First-principles data

* wurtzite GaN, B_Ga-In_Ga associate, charge 0, C1 symmetry, local vibrational mode: the 2nd highest of 7 found about its light atoms: r²SCAN (remark: the defect has a further local mode, which wasn't calculated; may lie within the host's longitudinal optical band) change in harmonic wavenumber when the defect's boron-11 atom is replaced by boron-10 13.9 1/cm